formula  space group  theory  high-frequency dielectric constant
Ba3Zr2Te2S5  #139  DFT-r2SCAN  8.63